Calculated properties

TmOCl (R-3m) was studied in vdW-DF-cx (remark: 4f moments left out), where its isolated-layer net areal moment density m/A equals 0 μB per nm².